First-principles data

Ca₅BaO₆ (C2/m, monoclinic) was studied in r²SCAN, where its enthalpy of formation equals -3.07 eV atom⁻¹.